DFT results

formula	symmetry	method	remark	enthalpy of mixing ΔH_mix from the Imma end members WSnTe4 and WSnSe4 [meV atom⁻¹]
WSnTe2Se2	P-1, no. 2	DFT-r2SCAN	doubtful: the cell and its end members may not have kept one structure	5.47